DFT results

Compound  Space group  Functional  Result
CaCo2C2O7  R32  PBE+U  maximum site-projected spin moment 2.590 μB
Mn2OS  R-3m  PBEsol  maximum site-projected spin moment 4.021 μB; hole effective mass (harmonic mean over directions) 0.380 m0
RbMnPtF5  Imma  PBE+U  maximum site-projected spin moment 4.660 μB
Li3FeAs2O8  C2/c  PBE+U  maximum site-projected spin moment 4.320 μB